We ran DD-r2SCAN on the vacancy-nitrogen pair ($\mathrm{V_{O}}$–$\mathrm{N_{O}}$) in rutile GeO$_2$ (P4$_2$/mnm) (ground-state structure at each charge state q) (remark: not checked against measurements) and found that its lowest eigenvalue of the elastic dipole tensor in charge state +1, with the Fermi level at the VBM (positive for lattice expansion) is 0.2 eV, its second-largest principal value of the elastic dipole tensor P$_{ij}$ at q = +1 with the Fermi level at the valence band edge (positive sign for expansion) is 7.7 eV and its P$_1$ in the +1 charge state for E$_F$ = E$_v$ (elastic dipole principal values ordered P$_1$ ≥ P$_2$ ≥ P$_3$, positive for dilatation of the crystal) is 11.0 eV.
When the arsenic-arsenic pair ($\mathrm{As_{N}}$–$\mathrm{As_{N}}$) in α-GaN (ground-state structure at each charge state q) is calculated with DD-r2SCAN (remark: not checked against measurements), the lowest eigenvalue of the elastic dipole tensor in charge state +2, with the Fermi level at the VBM (positive for lattice expansion) is 25.2 eV, the second-largest principal value of the elastic dipole tensor P$_{ij}$ at q = +2 with the Fermi level at the valence band edge (positive sign for expansion) is 47.9 eV and the P$_1$ in the +2 charge state for E$_F$ = E$_v$ (elastic dipole principal values ordered P$_1$ ≥ P$_2$ ≥ P$_3$, positive for dilatation of the crystal) is 51.3 eV.
We ran DD-r2SCAN on the carbon-arsenic pair ($\mathrm{C_{Si}}$–$\mathrm{As_{Si}}$) in diamond cubic Si (ground-state structure at each charge state q) (remark: the pair may not be bound) and found that its lowest eigenvalue of the elastic dipole tensor in charge state +1, with the Fermi level at the VBM (positive for lattice expansion) is -13.4 eV, its second-largest principal value of the elastic dipole tensor P$_{ij}$ at q = +1 with the Fermi level at the valence band edge (positive sign for expansion) is -13.4 eV and its P$_1$ in the +1 charge state for E$_F$ = E$_v$ (elastic dipole principal values ordered P$_1$ ≥ P$_2$ ≥ P$_3$, positive for dilatation of the crystal) is -11.9 eV.
We ran HSE on N on P's site next to O on P's site in zinc-blende GaP (F-43m) (in its lowest form at each charge) (remark: not checked against measurements) and found that its lowest eigenvalue of the elastic dipole tensor in charge state -1, with the Fermi level at the VBM (positive for lattice expansion) is -27.2 eV, its second-largest principal value of the elastic dipole tensor P$_{ij}$ at q = -1 with the Fermi level at the valence band edge (positive sign for expansion) is -22.4 eV and its P$_1$ in the -1 charge state for E$_F$ = E$_v$ (elastic dipole principal values ordered P$_1$ ≥ P$_2$ ≥ P$_3$, positive for dilatation of the crystal) is -9.5 eV.
When the oxygen-nitrogen pair ($\mathrm{O_{C}}$–$\mathrm{N_{C}}$) in 4H-CSi (P6$_3$mc) (ground-state structure at each charge state q) is calculated with DD-r2SCAN (remark: not checked against measurements), the lowest eigenvalue of the elastic dipole tensor in charge state -1, with the Fermi level at the VBM (positive for lattice expansion) is -3.2 eV, the second-largest principal value of the elastic dipole tensor P$_{ij}$ at q = -1 with the Fermi level at the valence band edge (positive sign for expansion) is 7.1 eV and the P$_1$ in the -1 charge state for E$_F$ = E$_v$ (elastic dipole principal values ordered P$_1$ ≥ P$_2$ ≥ P$_3$, positive for dilatation of the crystal) is 17.9 eV.
When the tungsten-lithium pair ($\mathrm{W_{In}}$–$\mathrm{Li_{Zn}}$) in monoclinic GaInO$_4$Zn (P2/m) (ordered cations, ground-state configuration in each charge state) is calculated with HSE (remark: the supercell may bias an open shell's anisotropy; not checked against measurements), the P$_{min}$ (q = 0), lowest principal value of the elastic dipole tensor P$_{ij}$ (P > 0 for expansion) is -7.0 eV, the intermediate eigenvalue of the elastic dipole tensor in charge state 0 (positive for lattice expansion) is -5.1 eV and the highest principal component of the elastic dipole tensor, P$_{max}$ (charge state 0, positive for expansion of the host) is -4.1 eV.
We ran HSE on platinum substituting for zirconium in m-O$_2$Zr (ground-state structure at each charge state q) (remark: the supercell may bias an open shell's anisotropy; not checked against measurements) and found that its lowest eigenvalue of the elastic dipole tensor in charge state +1, with the Fermi level at the VBM (positive for lattice expansion) is -9.9 eV, its second-largest principal value of the elastic dipole tensor P$_{ij}$ at q = +1 with the Fermi level at the valence band edge (positive sign for expansion) is -0.8 eV and its P$_1$ in the +1 charge state for E$_F$ = E$_v$ (elastic dipole principal values ordered P$_1$ ≥ P$_2$ ≥ P$_3$, positive for dilatation of the crystal) is 9.0 eV.
When silver substituting for cobalt in B20 CoSi (P2$_1$3) is calculated with GGA-PBEsol (remark: not checked against measurements), the lowest principal elastic dipole moment (positive sign: defect expands the lattice) is 11.5 eV, the median of the three elastic dipole tensor eigenvalues (positive when the crystal tends to expand) is 11.5 eV and the largest principal value of the elastic dipole tensor (positive for lattice expansion) is 15.4 eV.
We ran r²SCAN on the hydrogen-arsenic pair ($\mathrm{H_{i}}$–$\mathrm{As_{Ga}}$) in zincblende AsGa (F$\bar{4}$3m) (ground-state structure at each charge state q) and found that its lowest eigenvalue of the elastic dipole tensor in charge state -1, with the Fermi level at the VBM (positive for lattice expansion) is 6.2 eV, its second-largest principal value of the elastic dipole tensor P$_{ij}$ at q = -1 with the Fermi level at the valence band edge (positive sign for expansion) is 6.2 eV and its P$_1$ in the -1 charge state for E$_F$ = E$_v$ (elastic dipole principal values ordered P$_1$ ≥ P$_2$ ≥ P$_3$, positive for dilatation of the crystal) is 7.4 eV.
We ran r²SCAN on the titanium-carbon pair ($\mathrm{Ti_{Al}}$–$\mathrm{C_{N}}$) in w-AlN (ground-state structure at each charge state q) (remark: not checked against measurements) and found that its lowest eigenvalue of the elastic dipole tensor in charge state -1, with the Fermi level at the VBM (positive for lattice expansion) is 2.6 eV, its second-largest principal value of the elastic dipole tensor P$_{ij}$ at q = -1 with the Fermi level at the valence band edge (positive sign for expansion) is 15.3 eV and its P$_1$ in the -1 charge state for E$_F$ = E$_v$ (elastic dipole principal values ordered P$_1$ ≥ P$_2$ ≥ P$_3$, positive for dilatation of the crystal) is 17.6 eV.
We ran r²SCAN on the vacancy-molybdenum pair ($\mathrm{V_{Nb}}$–$\mathrm{Mo_{Nb}}$) in body-centered cubic Nb (in the most stable geometry along its diffusion pathway) (remark: a rival form or path lies close; the same calculation in PBEsol missed its lab check) and found that its lowest principal elastic dipole moment (positive sign: defect expands the lattice) is -11.5 eV, its median of the three elastic dipole tensor eigenvalues (positive when the crystal tends to expand) is -11.3 eV and its largest principal value of the elastic dipole tensor (positive for lattice expansion) is -11.3 eV.
We ran r²SCAN on zinc substituting for tantalum in θ-NTa (remark: not checked against measurements) and found that its lowest principal elastic dipole moment (positive sign: defect expands the lattice) is -5.9 eV, its median of the three elastic dipole tensor eigenvalues (positive when the crystal tends to expand) is 1.1 eV and its largest principal value of the elastic dipole tensor (positive for lattice expansion) is 1.1 eV.
When Li on Zn's site next to a vacancy of O in wurtzite ZnO (P63mc) (in its lowest form at each charge) is calculated with HSE (remark: not checked against measurements), the lowest eigenvalue of the elastic dipole tensor in charge state -1, with the Fermi level at the VBM (positive for lattice expansion) is -10.2 eV, the second-largest principal value of the elastic dipole tensor P$_{ij}$ at q = -1 with the Fermi level at the valence band edge (positive sign for expansion) is -9.7 eV and the P$_1$ in the -1 charge state for E$_F$ = E$_v$ (elastic dipole principal values ordered P$_1$ ≥ P$_2$ ≥ P$_3$, positive for dilatation of the crystal) is -5.7 eV.
We ran DD-r2SCAN on the hydrogen-carbon pair ($\mathrm{H_{i}}$–$\mathrm{C_{O}}$) in baddeleyite-type HfO$_2$ (ground-state structure at each charge state q) (remark: not checked against measurements) and found that its lowest eigenvalue of the elastic dipole tensor in charge state +1, with the Fermi level at the VBM (positive for lattice expansion) is -1.0 eV, its second-largest principal value of the elastic dipole tensor P$_{ij}$ at q = +1 with the Fermi level at the valence band edge (positive sign for expansion) is 5.7 eV and its P$_1$ in the +1 charge state for E$_F$ = E$_v$ (elastic dipole principal values ordered P$_1$ ≥ P$_2$ ≥ P$_3$, positive for dilatation of the crystal) is 9.6 eV.
We ran r²SCAN on the vacancy-fluorine pair ($\mathrm{V_{N}}$–$\mathrm{F_{O}}$) in orthorhombic N$_2$OSi$_2$ (Cmc2$_1$) (ground-state structure at each charge state q) (remark: the supercell may bias an open shell's anisotropy; not checked against measurements) and found that its lowest eigenvalue of the elastic dipole tensor in charge state -1, with the Fermi level at the VBM (positive for lattice expansion) is -14.8 eV, its second-largest principal value of the elastic dipole tensor P$_{ij}$ at q = -1 with the Fermi level at the valence band edge (positive sign for expansion) is -0.5 eV and its P$_1$ in the -1 charge state for E$_F$ = E$_v$ (elastic dipole principal values ordered P$_1$ ≥ P$_2$ ≥ P$_3$, positive for dilatation of the crystal) is 5.7 eV.
We ran GGA-PBEsol on palladium in an interstitial position in β-N$_4$Si$_3$ (in the most stable geometry along its diffusion pathway) (remark: not checked against measurements) and found that its P$_{min}$ (q = 0), lowest principal value of the elastic dipole tensor P$_{ij}$ (P > 0 for expansion) is 2.9 eV, its intermediate eigenvalue of the elastic dipole tensor in charge state 0 (positive for lattice expansion) is 2.9 eV and its highest principal component of the elastic dipole tensor, P$_{max}$ (charge state 0, positive for expansion of the host) is 6.3 eV.